DFT results

Q: What does PBEsol give for a C1 F2 Ho2(11-20) slab (#164) (film 7.2 angstroms in thickness)?
A: The electron affinity (EA) is 2.69 eV.

Q: What does PBEsol give for the (010) surface plane of calcium lead tin oxide (Ca<sub>2</sub>PbSnO<sub>6</sub>) (#14) (film 5.8 angstroms in thickness)?
A: The electron affinity (EA) is 4.52 eV.

Task: estimate the r2SCAN result for a Cu2 Ge1 Hg1 S2 Se2(110) slab (#42) (film 5.6 angstroms in thickness).
Answer: electron affinity (EA) 4.63 eV

Q: What does vdW-DF3-opt2 give for a two-dimensional crystal of Hf1 S2 Se2 Zr1 (#8) (number of layers: 3)?
A: The electron affinity (EA) is 5.35 eV.

Q: What does PBEsol give for the (010) surface plane of iron niobium oxide (Fe<sub>2</sub>Nb<sub>2</sub>O<sub>7</sub>) (#12) (film 12.1 angstroms in thickness)?
A: The electron affinity (EA) is 4.69 eV.

Q: What does r2SCAN give for a Be2 P4 Si1 Sn1(100) slab (#82) (film 10.5 angstroms in thickness)?
A: The electron affinity (EA) is 5.03 eV.

Task: estimate the HSE06 result for an ordered HgSe<sub>0.5</sub>Te<sub>0.5</sub>(100) slab (#115) (film 20.2 angstroms in thickness).
Answer: electron affinity (EA) 4.86 eV

Task: estimate the PBEsol result for a thin film exposing the (001) face of plumbous chloride (ca. 9 Å thick, outermost chlorine exchanged for bromine).
Answer: electron affinity (EA) 3.51 eV

Task: estimate the r2SCAN result for a cadmium selenate(100) slab (#31) (film 13.1 angstroms in thickness).
Answer: electron affinity (EA) 5.49 eV

Task: estimate the PBEsol result for the (100) surface plane of francium sodium phosphide (FrNa<sub>2</sub>P) (#59) (film 5.0 angstroms in thickness).
Answer: electron affinity (EA) 2.13 eV

Task: estimate the HSE06 result for the (010) surface of AgHgSI (P212121) (7.6 Å film).
Answer: electron affinity (EA) 3.64 eV

Task: estimate the HSE06 result for an Al1 As1 Ga3 P3(010) slab (#25) (film 9.7 angstroms in thickness).
Answer: electron affinity (EA) 4.21 eV

Task: estimate the r²SCAN+D3(BJ) result for a two-dimensional crystal of Ga1 In2 Se2 Te1 (#8) (1L) (remark: doubtful).
Answer: electron affinity (EA) 3.91 eV

Task: estimate the r2SCAN result for the (100) surface plane of potassium gadolinium telluride (KGdTe<sub>4</sub>) (#125) (film 13.5 angstroms in thickness).
Answer: electron affinity (EA) 3.81 eV

Q: What does HSE06 give for the (010) surface of Ba2GeO2S2 (P21/m) (9.2 Å film)?
A: The electron affinity (EA) is 2.11 eV.

Task: estimate the r2SCAN result for an ordered In<sub>0.75</sub>Ga<sub>0.25</sub>As(11-20) slab (#156) (film 10.5 angstroms in thickness).
Answer: electron affinity (EA) 4.05 eV

Task: estimate the PBEsol result for a Br1 F2 K1 Pb1(100) slab (#63) (film 11.9 angstroms in thickness).
Answer: electron affinity (EA) 2.29 eV

Task: estimate the HSE03 result for a two-dimensional crystal of indium selenide (InSe<sub>2</sub>) (#12) (1L).
Answer: electron affinity (EA) 4.74 eV

Task: estimate the PBEsol result for the (100) surface plane of beryllium zinc sulfide (BeZn<sub>3</sub>S<sub>4</sub>) (#121) (film 10.5 angstroms in thickness).
Answer: electron affinity (EA) 5.01 eV

Task: estimate the HLE17 result for a thallium(I) astatide(001) slab (#225) (film 14.0 angstroms in thickness).
Answer: electron affinity (EA) 3.28 eV

Task: estimate the HSE06 result for the (100) surface of Mg3SSe2 (Immm) (7.6 Å film).
Answer: electron affinity (EA) 3.34 eV

Q: What does r2SCAN give for a sheet of In2TeSe (remark: doubtful)?
A: The electron affinity (EA) is 4.39 eV.

Task: estimate the HSE12 result for the (11-20) surface plane of rubidium lithium tin fluoride (RbLiSnF<sub>6</sub>) (#149) (film 8.1 angstroms in thickness).
Answer: electron affinity (EA) 3.56 eV

Task: estimate the TASK result for a two-dimensional crystal of tellurium disulfide (#5) (1L).
Answer: electron affinity (EA) 3.23 eV